Calculated properties

When Zr₂HfSrN₄ (R3m) is calculated with PBEsol, the density of states within about 0.4 eV of the Fermi level is 0.238 states/eV per atom.
When Pt₂Ag₂Ta (Cm) is calculated with optB86b-vdW, the density of states within about 0.4 eV of the Fermi level is 0.376 states/eV per atom.
When a neutral Au-on-Pt antisite in PtAu7 (Fm-3m) (32-atom cell) is calculated with HSE06, the density of states within about 0.4 eV of the Fermi level is 0.215 states/eV per atom.
We ran v2-sregTM on a neutral P-on-Ni antisite in MgNi4P2 (P42/mnm) (28-atom cell) and found that its density of states within about 0.4 eV of the Fermi level is 0.527 states/eV per atom.
We ran HSE06 on a Ta atom occupying an Y lattice site in Ir₃NbY₂ (P6₃/mmc) (1 in 12) and found that its density of states within about 0.4 eV of the Fermi level is 0.529 states/eV per atom.
We ran HSE06 on a S atom occupying a P lattice site in NiMgP (P6₃/mmc) (1 in 8) and found that its density of states within about 0.4 eV of the Fermi level is 0.356 states/eV per atom.
We ran HSE06 on In₆Cu₇ (R-3m) and found that its density of states within about 0.4 eV of the Fermi level is 0.250 states/eV per atom.
When Ga₂CuTi₆ (P-62m) is calculated with PBEsol, the density of states within about 0.4 eV of the Fermi level is 1.149 states/eV per atom, the shear modulus (Hill average) is 64.44 GPa, the Young's modulus (Hill average) is 166.5 GPa, the elastic constant C11 is 221.1 GPa, the elastic constant C12 is 96.25 GPa and the elastic constant C13 is 94.05 GPa.
We ran LDA on a La atom occupying a Ca lattice site in Ni₂YCaAs₂ (P-3m1) (1 in 4) and found that its density of states within about 0.4 eV of the Fermi level is 0.534 states/eV per atom.
We ran HSE06 on a Fe atom occupying a Co lattice site (site 2 of 4) in CuCo₈Sc₃ (Cm) (1 in 24) and found that its density of states within about 0.4 eV of the Fermi level is 0.305 states/eV per atom, its spin polarisation near the Fermi level is 5.66 %, its net spin moment of the cell is 35.39 μB and its largest spin moment on one atom is 3.020 μB.
We ran LDA on Cr₆ScGe₆ (P6/mmm) and found that its density of states within about 0.4 eV of the Fermi level is 0.834 states/eV per atom.
We ran MS-B86bl on an Au atom occupying a Zn lattice site in Zn₂IrMg₂ (C2/c) (1 in 12) and found that its density of states within about 0.4 eV of the Fermi level is 0.335 states/eV per atom.
We ran PBEsol on a Cr atom occupying a Pd lattice site in L12 Cu₃Pd (1 in 8) and found that its density of states within about 0.4 eV of the Fermi level is 0.421 states/eV per atom, its spin polarisation near the Fermi level is 8.99 %, its net spin moment of the cell is 4.363 μB and its largest spin moment on one atom is 3.283 μB.
We ran HSE06 on a Fe atom occupying a Ta lattice site (3-fold site) in AlTa₄C₃ MAX phase (12.5% Fe) and found that its density of states within about 0.4 eV of the Fermi level is 0.191 states/eV per atom.
We ran vdW-DF-cx on a neutral interstitial Li atom in PdIrSr₂O₆ (P-1) (30-atom cell) and found that its density of states within about 0.4 eV of the Fermi level is 0.430 states/eV per atom, its spin polarisation near the Fermi level is -24.30 %, its net spin moment of the cell is 7.235 μB and its largest spin moment on one atom is 1.107 μB.
We ran PBEsol on a neutral As vacancy in MgRuAs (Pnma) (24-atom cell) and found that its density of states within about 0.4 eV of the Fermi level is 0.467 states/eV per atom.
When BiCu₄Au₈ (C2/m) is calculated with r2SCAN+SOC, the density of states within about 0.4 eV of the Fermi level is 0.362 states/eV per atom.
We ran r2SCAN+SOC on AgPt₃La₂Si₄ (P-4m2) and found that its density of states within about 0.4 eV of the Fermi level is 0.407 states/eV per atom.
We ran HSE06 on a neutral Ir antisite on the Zn site (next to 4 Ir and 8 Zn) in Zn₅Au₂Ir (C2/m) (32-atom cell) and found that its density of states within about 0.4 eV of the Fermi level is 0.207 states/eV per atom.
When a neutral interstitial B atom in AlZn₃Zr₄ (P4/mmm) (32-atom cell) is calculated with optB88-vdW, the density of states within about 0.4 eV of the Fermi level is 0.665 states/eV per atom.
We ran BEEF-vdW on Ti₄GeN₂ (Cmcm) and found that its density of states within about 0.4 eV of the Fermi level is 0.514 states/eV per atom.
When Ge substituting for Co in MnCo2Sn (Fm-3m) (1 in 16) is calculated with PBEsol, the density of states within about 0.4 eV of the Fermi level is 0.449 states/eV per atom, the spin polarisation near the Fermi level is 27.41 %, the net spin moment of the cell is 40.95 μB and the largest spin moment on one atom is 3.240 μB.
We ran BEEF-vdW on a Te atom occupying an As lattice site (site 1 of 2) in La₅As₄Sb (Immm) (1 in 12) and found that its density of states within about 0.4 eV of the Fermi level is 0.176 states/eV per atom.
When a Na atom occupying a Ca lattice site in Al₂LaCaSi₂ (P-3m1) (1 in 4) is calculated with HSE06, the density of states within about 0.4 eV of the Fermi level is 0.350 states/eV per atom.